Computed values

DD-r2SCANH with spin-orbit coupling predicts that ScSbO4 in Cmmm has a calculated band gap of 4.6 eV.

r²SCAN gives PrB12 in Fm-3m, no. 225 (remark: 4f levels left out) a calculated band gap of 0.0 eV.